Simulation summary

Compound & Symmetry & Functional & Remark & Energy of mixing from Zr3PbO8 and Hf3PbO8 in the I-42m structure [meV/atom] \\
\hline
hafnium zirconium lead oxide (HfZr$_2$PbO$_8$) & I-42m, #121 & DFT-HSE06 & doubtful: it includes the strain energy of another functional's geometry & -1.498 \\